First-principles data

tetragonal GaMnGe (P4/nmm, #129) | PBEsol+DMFT | max. long-lived d moment (PM state): 2.475 Bohr magnetons | largest instantaneous d-shell magnetic moment: 2.944 Bohr magnetons
wurtz-stannite Cu2MgSiSe4, gold-for-copper substitution, 1 in every 8 substituted | r2SCAN+rVV10 (remark: doubtful: it includes the strain energy of another functional's geometry) | substitution energy E_sub: 0.8 eV
cubic In7Mg (Fm-3m, #225), neutral indium vacancy (next to 10 In and 2 Mg), 32-atom supercell | DFT-r2SCAN | mean outward displacement of first-shell atoms from the defect site: -0.081 angstrom | greatest distance moved by any host atom: 0.197 angstrom
tetragonal Rh4LaGe2 (P4_2/mnm, #136), (0 0 1) surface, 9.7 Å thin film | DFT-HSE06 | work function φ: 4.0 eV
tetragonal Ir8Ru (I4/mmm, #139), (1 1 0) surface, 11.5 Å thin film | HISS | DOS near E_F (about ±0.2 eV): 0.737 states/eV per atom
tetragonal PtRh2Sc3 (P4/mmm, #123) | DFT-PBEsol (remark: doubtful) | DOS near E_F (about ±0.2 eV): 0.472 states/eV per atom
monoclinic Hg2Cd2MgTe5 (Cm, #8), neutral native mercury interstitial, 30-atom supercell | DFT-r2SCAN | computed widest band gap in the vicinity of the Fermi level: 0.801 eV | computed energy of the lowest unoccupied state relative to the highest occupied state: 0.801 eV
tetragonal ZrS (P4/nmm, #129) | DFT-r2SCAN | a: 3.601 angstrom | lattice parameter c: 5.549 angstrom [measured: a = 3.55, c = 6.31 Å (tetragonal)]
rhombohedral CdRb4P2 (R-3m, #166), sulfur-for-phosphorus substitution, 1 in every 8 substituted | TPSS | computed widest band gap in the vicinity of the Fermi level: 0.576 eV | computed energy of the lowest unoccupied state relative to the highest occupied state: 0.000 eV
hexagonal SnIrLu (P-62m, #189), (10-10) surface, 12.9 Å thin film | HSE12 (remark: doubtful: it includes the strain energy of another functional's geometry) | surface energy per unit area: 1.6 J m⁻²
NaLi2LaP2 (P-3m1), (11-20) surface, 10.7 Å film | r2SCAN+SOC | surface energy per unit area: 1.0 J m⁻²
orthorhombic Se (Cmcm, #63), (1 0 0) surface, 12.4 Å thin film | HSEsol | computed band-gap energy: 0.0 eV [measured: bulk Se (trigonal): band gap 1.8 eV (300 K, direct)]
hexagonal InPdTi (P-62m, #189) | DFT-r2SCAN | volume per atom: 17 Å³/atom
tetragonal ZnIr4Nb3 (P4/mmm, #123), (1 1 0) surface, 4.0 Å thin film | HSE12 | DOS near E_F (about ±0.2 eV): 0.476 states/eV per atom
rhombohedral BiScSe3 (R3m, #160), titanium-for-scandium substitution, 25% Ti-doped | r2SCAN+D3(BJ) (remark: doubtful: the run may have ended in a false, metastable or unconverged electronic or spin state) | computed widest band gap in the vicinity of the Fermi level: 0.727 eV | computed energy of the lowest unoccupied state relative to the highest occupied state: 0.000 eV
orthorhombic Co2CuSrF8 (Cmmm, #65), (0 1 0) surface, 10.8 Å thin film | r2SCAN+rVV10 | net spin moment: 0.6 Bohr magnetons per atom